* Ga5P4As (space group Imm2): revTPSS theoretical VBM–CBM gap 1.41 eV [observed: GaP0.8As0.2 (alloy, F-43m): band gap = 2.06 eV (polycrystal, indirect, photovoltaic and luminescence)]
* ZrRhAl2 (space group Cmcm): PBEsol formation energy per atom -0.78 eV/atom
* Sc4LiMg (space group P-1): PBEsol K0 47 GPa
* RbNaTe (space group P4/nmm): r2SCAN formation energy per atom -1.22 eV/atom
* HgMn3Se3Te (space group P3m1): r²SCAN+rVV10 (remark: not the ground state) magnetic moment 1.88 μ_B/atom
* LaLuInF7 (space group Amm2): HSE06+BSE (remark: doubtful) binding energy Eb of the lowest-energy direct exciton 0.972 eV, E_opt (first bright exciton) 4.379 eV, refractive index at λ = 589 nm from the Bethe–Salpeter equation 1.747
* RbAg2YCl6 (space group R-3): SevenNet-l3i5 (machine-learned potential) lowest Γ-point phonon frequency excluding acoustic modes (imaginary reported as negative) 27.61 cm-1
* LuCuSn (space group P6_3mc): r²SCAN+SOC formation energy per atom -0.61 eV/atom
* Sr2ZnO2Cl2 (space group C2/m): AM05 hole conductivity effective mass (directional harmonic mean) 2.041 m0
* LaNi3Si (space group P4mm): LDA (remark: doubtful: it includes the strain energy of another functional's geometry) formation energy per atom -0.52 eV/atom
* In4HgSeTe2 (space group P2/m), at 4 GPa: PET-MAD-S 1.6 (machine-learned potential) mean atomic volume 25.9 Å³/atom
* ScI3 (space group R-3): HSE06+D3 (remark: without LO-TO splitting) ω_max(Γ) 261 cm-1
* Mg3ZnGe2O8 (space group Cm): LDA (remark: doubtful: it includes the strain energy of another functional's geometry) formation energy per atom -2.44 eV/atom
* ScSbCr2O6 (space group R3): HISS (remark: not the ground state) magnetic moment 0.60 μ_B/atom
* CsRb2ReO4 (space group I-4): HSE06 lowest Γ-point phonon frequency excluding acoustic modes (imaginary reported as negative) 47.81 cm-1
* HgPbSnSe3 (space group P3m1): PET-MAD-S 1.6 (machine-learned potential) mean atomic volume 26.8 Å³/atom